Relaxed structures from a DFT study of interstitial Li at the As core of the 30° Shockley partial in GaAs (F-43m)

They can include metastable forms and reference structures, such as a clean host or a free molecule. Learned potentials proposed many of the starting structures, and made any amorphous part.

The defect in the dipole's cell (As288Ga288Li, charge -1), relaxed in r2SCAN:
577
Lattice="21.4436 -19.6645 0.9696 20.3312 19.6645 -0.8532 0 0 16.0337" pbc="T T T"
As 12.498 9.408 -0.359
Ga 28.729 10.246 -0.293
As 17.196 6.131 -0.184
As 24.156 6.126 -0.153
Ga 19.516 6.941 -0.151
Ga 26.462 6.946 -0.207
As 19.493 9.396 -0.164
As 26.433 9.398 -0.212
Ga 14.831 10.216 -0.233
Ga 21.81 10.212 -0.158
As 14.857 12.677 -0.204
Ga 24.127 13.491 -0.156
As 21.916 2.852 -0.072
Ga 17.252 3.677 -0.119
Ga 24.22 3.673 -0.099
As 21.815 12.667 -0.123
Ga 17.188 13.488 -0.13
As 24.161 15.943 -0.079
Ga 15.108 0.406 0.034
Ga 22.028 0.4 0.046
As 17.251 15.942 -0.043
Ga 19.582 16.775 -0.015
As 12.835 -0.433 0.111
Ga 26.862 -2.859 0.237
Ga 12.946 -2.879 0.26
As 29.296 -6.94 0.403
Ga 10.701 -6.186 0.426
As 10.681 -3.757 0.394
As 31.643 -3.587 0.395
Ga 31.624 -6.069 0.496
As 8.392 -6.984 0.588
Ga 6.134 -2.877 0.715
Ga 33.999 -2.808 0.862
As 6.26 -0.416 0.885
Ga 3.992 0.419 0.938
As 41.206 -0.426 1.115
Ga 38.924 0.411 1.17
As 4.237 2.873 1.207
As 34.16 -0.366 1.281
Ga 6.602 3.662 1.28
As 6.647 6.129 1.378
Ga 34.49 3.747 1.506
As 34.53 6.189 1.534
Ga 8.989 6.922 1.556
Ga 11.33 10.253 1.618
As 11.413 2.804 1.694
As 32.191 2.996 1.673
As 13.688 6.126 1.723
Ga 29.911 7.005 1.668
As 29.892 9.446 1.688
Ga 13.726 3.666 1.796
Ga 27.682 3.683 1.848
As 27.625 6.14 1.788
Ga 16.015 6.943 1.805
As 16.003 9.401 1.785
As 22.963 9.389 1.842
Ga 18.328 10.214 1.838
Ga 25.272 10.205 1.802
As 25.262 12.654 1.835
As 9.45 -0.582 1.897
As 18.431 2.856 1.908
As 25.385 2.857 1.909
Ga 20.744 3.669 1.918
As 20.681 6.122 1.861
Ga 22.993 6.937 1.852
As 18.345 12.671 1.875
Ga 20.666 13.491 1.892
As 23.223 -0.421 2.046
As 30.043 -0.409 1.952
Ga 25.522 0.404 2.008
As 20.72 15.946 1.978
Ga 23.041 16.781 1.953
As 16.245 -0.414 2.08
Ga 11.638 0.374 2.091
Ga 18.552 0.406 2.055
As 18.73 -16.789 2.211
Ga 21.045 -15.961 2.18
As 21.046 -3.687 2.187
Ga 16.391 -2.865 2.204
Ga 23.358 -2.873 2.191
As 21.111 -13.505 2.254
Ga 16.502 -12.669 2.31
Ga 23.432 -12.688 2.268
As 16.506 -10.219 2.33
As 23.454 -10.23 2.292
Ga 18.815 -9.406 2.289
Ga 25.78 -9.42 2.337
As 18.793 -6.954 2.268
As 25.771 -6.962 2.307
Ga 14.148 -6.139 2.337
Ga 21.104 -6.14 2.256
As 14.093 -3.687 2.278
As 28.054 -3.681 2.284
Ga 30.373 -2.822 2.32
Ga 11.868 -9.405 2.445
As 11.842 -6.951 2.447
Ga 28.096 -6.138 2.379
Ga 9.513 -2.948 2.391
Ga 32.168 0.656 2.375
As 30.453 -10.263 2.487
As 32.794 -6.935 2.536
Ga 7.232 -6.195 2.613
As 7.237 -3.761 2.683
Ga 35.136 -6.15 2.758
As 35.19 -3.692 2.845
Ga 37.547 -2.891 2.94
Ga 7.501 0.401 2.92
As 2.869 -0.418 2.957
Ga 0.575 0.415 3.029
As 37.783 -0.438 3.154
Ga 35.503 0.364 3.248
As 7.777 2.837 3.308
As 35.618 2.853 3.459
Ga 33.378 7.002 3.55
Ga 10.152 3.588 3.612
As 10.164 6.074 3.603
Ga 31.085 3.851 3.687
As 31.052 6.266 3.676
Ga 12.492 6.93 3.701
As 12.496 9.406 3.651
Ga 28.738 10.225 3.718
As 14.927 2.857 3.845
As 28.843 2.863 3.839
As 17.192 6.126 3.826
Ga 26.467 6.95 3.799
As 19.492 9.393 3.844
As 26.433 9.4 3.797
Ga 14.828 10.22 3.777
As 14.849 12.683 3.807
As 21.919 2.853 3.931
Ga 17.253 3.672 3.894
Ga 24.221 3.671 3.907
As 24.161 6.125 3.853
Ga 19.513 6.938 3.858
Ga 21.81 10.211 3.851
As 21.817 12.666 3.887
Ga 17.182 13.489 3.882
Ga 24.132 13.487 3.859
As 24.173 15.944 3.937
As 19.758 -0.418 4.05
Ga 22.055 0.401 4.035
Ga 28.915 0.381 3.977
As 17.238 15.945 3.975
Ga 19.569 16.777 3.996
As 26.631 -0.423 4.054
Ga 15.094 0.418 4.088
As 22.193 -16.786 4.176
Ga 17.58 -15.966 4.232
Ga 24.527 -15.962 4.186
As 17.574 -3.689 4.202
As 24.535 -3.696 4.217
Ga 19.876 -2.869 4.177
As 12.765 -0.424 4.202
As 17.644 -13.507 4.296
As 24.592 -13.504 4.273
Ga 19.955 -12.687 4.265
Ga 26.927 -12.695 4.339
As 19.971 -10.23 4.289
Ga 15.349 -9.408 4.341
Ga 22.288 -9.414 4.291
As 15.325 -6.959 4.323
As 22.271 -6.96 4.268
Ga 17.63 -6.141 4.27
Ga 24.591 -6.149 4.296
Ga 12.945 -2.889 4.297
Ga 26.851 -2.868 4.252
As 13.045 -10.224 4.416
As 26.955 -10.231 4.357
As 29.3 -6.937 4.41
As 31.658 -3.585 4.399
Li 10.099 -1.013 4.358
Ga 29.288 -9.412 4.463
Ga 10.673 -6.175 4.479
Ga 31.629 -6.068 4.501
As 10.633 -3.69 4.488
As 8.379 -6.994 4.604
Ga 6.158 -2.901 4.738
Ga 34.037 -2.846 4.854
As 6.345 -0.437 4.917
Ga 32.251 0.652 4.858
Ga 4.045 0.417 4.975
As 41.166 -0.423 5.126
Ga 38.875 0.413 5.201
As 4.244 2.875 5.22
As 34.37 -0.432 5.275
Ga 6.595 3.684 5.296
As 6.645 6.143 5.388
Ga 34.511 3.752 5.478
As 34.537 6.192 5.53
As 32.228 2.976 5.636
Ga 8.988 6.928 5.569
Ga 11.329 10.255 5.627
As 11.39 2.797 5.724
As 13.68 6.116 5.737
Ga 29.906 7.006 5.708
As 29.892 9.442 5.713
Ga 13.729 3.653 5.82
Ga 27.673 3.684 5.826
As 27.62 6.139 5.797
Ga 16.012 6.936 5.815
As 15.999 9.395 5.791
Ga 18.326 10.208 5.846
Ga 25.273 10.2 5.815
As 30.241 -0.351 5.947
As 18.444 2.857 5.914
As 25.378 2.855 5.917
Ga 20.753 3.671 5.926
As 20.685 6.123 5.868
Ga 22.997 6.936 5.857
As 22.963 9.388 5.851
As 25.259 12.648 5.852
As 18.343 12.664 5.88
Ga 20.664 13.486 5.9
Ga 18.606 0.408 6.039
Ga 25.486 0.401 6.042
As 20.715 15.942 5.98
Ga 23.032 16.779 5.963
As 16.319 -0.425 6.061
As 23.198 -0.425 6.065
As 18.72 -16.788 6.222
Ga 21.039 -15.96 6.191
As 21.044 -3.689 6.195
Ga 16.419 -2.878 6.202
Ga 23.355 -2.875 6.2
As 21.107 -13.503 6.263
Ga 16.507 -12.668 6.313
Ga 23.43 -12.684 6.276
As 16.508 -10.219 6.336
As 23.455 -10.226 6.3
Ga 18.816 -9.407 6.296
Ga 25.782 -9.414 6.349
As 18.793 -6.955 6.276
As 25.779 -6.953 6.317
Ga 14.17 -6.167 6.336
Ga 21.104 -6.142 6.264
As 14.129 -3.716 6.276
As 28.076 -3.661 6.289
Ga 30.401 -2.784 6.319
Ga 11.672 0.415 6.316
Ga 11.882 -9.451 6.433
As 11.874 -7.012 6.428
Ga 28.106 -6.124 6.386
As 30.452 -10.26 6.496
As 32.79 -6.933 6.547
Ga 7.231 -6.212 6.641
Ga 9.522 -3.027 6.644
As 7.22 -3.774 6.729
Ga 35.13 -6.148 6.777
As 35.173 -3.689 6.878
As 2.847 -0.42 6.946
Ga 37.524 -2.878 6.957
Ga 0.566 0.419 7.01
Ga 7.346 0.422 7.015
As 37.699 -0.417 7.195
As 9.537 -0.616 7.283
Ga 35.406 0.446 7.33
As 7.76 2.847 7.32
As 35.598 2.904 7.478
As 10.157 6.079 7.615
Ga 33.379 6.979 7.557
Ga 10.152 3.596 7.653
Ga 31.085 3.727 7.674
As 31.072 6.178 7.675
Ga 12.489 6.93 7.713
As 12.495 9.405 7.659
Ga 28.728 10.226 7.731
As 28.813 2.884 7.838
As 17.2 6.133 7.834
Ga 26.462 6.938 7.811
As 26.431 9.389 7.808
Ga 14.829 10.214 7.785
As 14.853 12.674 7.812
Ga 28.998 0.439 7.912
As 14.955 2.853 7.854
As 21.921 2.851 7.943
Ga 17.268 3.681 7.899
Ga 24.223 3.672 7.917
As 24.156 6.123 7.864
Ga 19.52 6.942 7.866
As 19.492 9.395 7.854
Ga 21.809 10.209 7.86
As 21.809 12.663 7.897
Ga 17.185 13.486 7.885
Ga 24.12 13.482 7.873
As 26.698 -0.411 8.032
As 17.243 15.941 7.971
As 24.142 15.934 7.951
Ga 19.571 16.775 8
As 19.752 -0.418 8.069
Ga 15.228 0.414 8.067
Ga 22.044 0.399 8.055
As 22.191 -16.785 8.183
Ga 17.579 -15.958 8.246
Ga 24.524 -15.96 8.2
As 17.578 -3.693 8.214
As 24.542 -3.687 8.225
Ga 19.878 -2.87 8.187
As 12.985 -0.464 8.176
As 17.64 -13.5 8.307
As 24.589 -13.503 8.28
Ga 19.953 -12.683 8.275
As 19.971 -10.227 8.299
Ga 22.288 -9.411 8.301
As 15.327 -6.971 8.336
As 22.274 -6.955 8.277
Ga 17.631 -6.146 8.28
Ga 24.595 -6.143 8.304
Ga 12.996 -2.93 8.295
Ga 26.861 -2.86 8.253
Ga 26.926 -12.7 8.357
As 13.042 -10.243 8.427
As 26.954 -10.234 8.369
Ga 15.347 -9.421 8.351
As 29.295 -6.937 8.421
As 31.642 -3.585 8.411
Ga 29.286 -9.412 8.473
Ga 10.735 -6.311 8.475
Ga 31.623 -6.067 8.513
As 10.766 -3.903 8.495
As 8.396 -7.006 8.618
Ga 6.109 -2.894 8.763
Ga 33.999 -2.806 8.878
As 6.162 -0.43 8.953
Ga 3.916 0.431 9.004
As 41.187 -0.425 9.116
Ga 38.91 0.414 9.176
As 4.224 2.878 9.238
As 34.161 -0.364 9.295
Ga 6.595 3.662 9.329
As 6.643 6.128 9.406
Ga 34.49 3.747 9.523
As 34.529 6.188 9.552
Ga 8.985 6.924 9.585
Ga 11.328 10.253 9.636
As 11.433 2.8 9.715
As 32.19 2.995 9.691
As 13.692 6.127 9.741
Ga 29.91 6.994 9.687
As 29.897 9.431 9.708
Ga 13.748 3.668 9.822
As 27.624 6.133 9.806
Ga 16.019 6.944 9.823
As 16.002 9.401 9.802
Ga 25.276 10.207 9.821
As 9.593 -0.636 9.88
As 18.446 2.858 9.925
As 25.384 2.855 9.927
Ga 20.754 3.674 9.934
Ga 27.68 3.678 9.866
As 20.687 6.126 9.878
Ga 22.998 6.94 9.869
As 22.967 9.391 9.86
Ga 18.327 10.213 9.856
As 18.338 12.668 9.892
As 25.27 12.656 9.855
Ga 20.657 13.487 9.911
As 30.041 -0.409 9.971
Ga 25.521 0.402 10.026
As 20.699 15.941 9.994
Ga 23.012 16.776 9.979
As 16.335 -0.421 10.098
As 23.222 -0.421 10.066
Ga 11.787 0.384 10.117
Ga 18.614 0.409 10.069
As 18.724 -16.788 10.228
Ga 21.039 -15.957 10.199
As 21.047 -3.686 10.206
Ga 16.429 -2.875 10.217
Ga 23.358 -2.872 10.208
As 21.106 -13.501 10.271
Ga 16.501 -12.67 10.328
Ga 23.428 -12.685 10.286
As 16.505 -10.221 10.349
As 23.451 -10.228 10.31
Ga 18.814 -9.407 10.306
As 18.793 -6.954 10.288
As 25.769 -6.961 10.327
Ga 21.104 -6.14 10.273
As 14.145 -3.72 10.3
As 28.052 -3.68 10.302
Ga 30.372 -2.822 10.338
Ga 25.778 -9.419 10.36
Ga 14.173 -6.171 10.35
Ga 28.094 -6.137 10.397
Ga 32.168 0.655 10.393
As 30.45 -10.262 10.505
Ga 11.892 -9.473 10.461
As 11.892 -7.046 10.469
Ga 9.58 -3.035 10.454
As 32.792 -6.935 10.553
Ga 7.243 -6.188 10.643
As 7.257 -3.749 10.713
Ga 35.134 -6.15 10.775
As 35.187 -3.692 10.861
Ga 7.487 0.358 10.921
Ga 37.543 -2.89 10.956
As 2.781 -0.424 10.982
Ga 0.513 0.421 11.044
As 37.781 -0.437 11.168
Ga 35.501 0.365 11.265
As 7.812 2.798 11.319
As 35.615 2.855 11.478
As 10.168 6.065 11.616
Ga 33.382 6.992 11.578
Ga 10.186 3.574 11.656
Ga 31.085 3.849 11.706
As 31.053 6.263 11.696
Ga 12.493 6.931 11.719
As 12.496 9.406 11.667
Ga 28.739 10.227 11.733
As 17.199 6.13 11.842
Ga 26.467 6.949 11.816
As 26.436 9.398 11.814
Ga 14.827 10.221 11.794
As 14.847 12.683 11.823
As 14.948 2.854 11.861
As 28.842 2.862 11.858
Ga 17.261 3.677 11.907
Ga 24.221 3.671 11.925
As 24.162 6.125 11.871
Ga 19.518 6.942 11.874
As 19.494 9.395 11.861
Ga 21.81 10.212 11.868
As 21.815 12.665 11.902
Ga 17.179 13.489 11.9
Ga 24.127 13.489 11.874
As 24.165 15.94 11.945
Ga 28.913 0.381 11.996
As 21.92 2.854 11.951
As 17.231 15.944 11.993
Ga 19.56 16.776 12.016
As 19.767 -0.416 12.086
As 26.629 -0.423 12.074
Ga 15.142 0.406 12.064
Ga 22.061 0.402 12.062
As 22.18 -16.783 12.195
Ga 24.516 -15.956 12.216
As 17.581 -3.688 12.231
As 24.532 -3.693 12.238
Ga 19.881 -2.868 12.2
As 12.872 -0.438 12.158
Ga 17.576 -15.964 12.251
As 17.64 -13.505 12.317
As 24.586 -13.5 12.292
Ga 19.951 -12.684 12.285
As 19.967 -10.227 12.31
Ga 22.284 -9.413 12.31
As 22.268 -6.957 12.289
Ga 17.633 -6.14 12.293
Ga 24.588 -6.147 12.315
Ga 12.96 -2.895 12.282
Ga 26.849 -2.867 12.271
Ga 26.926 -12.704 12.371
As 26.955 -10.236 12.378
Ga 15.351 -9.41 12.365
As 15.33 -6.962 12.353
As 29.299 -6.937 12.428
As 31.658 -3.585 12.417
As 13.051 -10.239 12.455
Ga 29.287 -9.412 12.483
Ga 10.718 -6.215 12.459
Ga 31.629 -6.068 12.519
As 10.704 -3.786 12.464
As 8.402 -6.997 12.618
Ga 6.138 -2.873 12.753
Ga 34.038 -2.846 12.872
As 6.249 -0.42 12.911
Ga 32.253 0.65 12.877
Ga 3.984 0.415 12.964
As 41.145 -0.423 13.155
Ga 38.861 0.412 13.225
As 4.239 2.868 13.234
As 34.374 -0.432 13.295
Ga 6.617 3.629 13.323
As 6.653 6.106 13.404
Ga 34.511 3.753 13.503
As 34.537 6.193 13.561
Ga 8.99 6.917 13.583
Ga 11.328 10.252 13.644
As 9.441 -0.575 13.715
As 11.424 2.787 13.727
As 32.228 2.976 13.655
As 13.69 6.124 13.748
Ga 29.906 7.011 13.726
As 29.893 9.446 13.73
Ga 13.73 3.662 13.826
Ga 27.672 3.686 13.845
As 27.62 6.141 13.815
Ga 16.015 6.943 13.829
As 16.003 9.4 13.808
Ga 25.276 10.21 13.828
As 18.44 2.859 13.933
As 25.377 2.856 13.936
Ga 20.75 3.672 13.944
As 20.686 6.125 13.885
Ga 22.998 6.94 13.875
As 22.967 9.392 13.867
Ga 18.329 10.211 13.862
As 18.344 12.666 13.897
As 25.271 12.659 13.86
Ga 20.664 13.488 13.915
As 30.242 -0.352 13.965
As 20.715 15.942 13.995
Ga 23.032 16.779 13.972
As 16.297 -0.415 14.091
As 23.195 -0.423 14.093
Ga 11.61 0.339 14.123
Ga 18.587 0.408 14.069
Ga 25.484 0.402 14.064
As 18.714 -16.788 14.241
Ga 21.032 -15.958 14.211
As 21.041 -3.687 14.221
Ga 16.406 -2.867 14.222
Ga 23.352 -2.874 14.222
As 21.104 -13.502 14.282
Ga 16.506 -12.665 14.336
Ga 23.427 -12.682 14.296
As 23.454 -10.224 14.318
Ga 18.814 -9.404 14.319
As 18.789 -6.952 14.302
As 25.778 -6.953 14.334
Ga 21.101 -6.14 14.286
As 14.116 -3.698 14.295
As 28.076 -3.661 14.306
Ga 30.401 -2.785 14.336
As 16.506 -10.215 14.363
Ga 25.782 -9.413 14.367
Ga 14.159 -6.148 14.356
Ga 28.106 -6.124 14.403
Ga 9.532 -2.868 14.45
As 30.452 -10.267 14.511
Ga 11.881 -9.436 14.465
As 11.869 -7 14.458
As 32.79 -6.935 14.564
Ga 7.241 -6.175 14.64
As 7.256 -3.74 14.714
Ga 35.129 -6.148 14.795
As 35.173 -3.689 14.897
Ga 37.525 -2.879 14.978
As 2.835 -0.421 14.96
Ga 7.574 0.341 14.96
Ga 0.561 0.418 15.034
As 37.701 -0.419 15.224
As 7.8 2.802 15.343
Ga 35.408 0.443 15.354
As 35.6 2.901 15.498
Ga 10.163 3.587 15.642
As 10.167 6.074 15.624
Ga 33.374 6.995 15.585
Ga 31.086 3.731 15.692
As 31.072 6.183 15.693
Ga 12.493 6.933 15.723
Ga 29 0.441 15.929
As 14.938 2.854 15.866
As 28.815 2.886 15.856
As 26.701 -0.411 16.049
As 19.728 -0.416 16.1
As 22.192 -16.785 16.196
Ga 24.527 -15.96 16.21
As 17.559 -3.683 16.24
As 24.543 -3.687 16.242
Ga 19.864 -2.867 16.21
Ga 17.579 -15.96 16.266
As 17.641 -13.502 16.327
As 24.592 -13.503 16.295
Ga 19.954 -12.684 16.295
As 19.972 -10.227 16.317
Ga 22.289 -9.411 16.319
As 22.275 -6.956 16.295
Ga 17.619 -6.136 16.303
Ga 24.595 -6.143 16.32
Ga 26.931 -12.707 16.363
As 26.956 -10.239 16.38
Ga 15.34 -9.405 16.374
As 15.312 -6.953 16.362
As 13.033 -10.221 16.463
Ga 29.288 -9.416 16.487
